DFT results

gaseous NbF5(NMe3)⁻, doublet, anion of: pentafluoro(trimethylamine)niobium; ωB97X-D3(BJ); highest Hirshfeld spin population on one F atom 0.05; Hirshfeld spin population on the trimethylamine ligand 0.03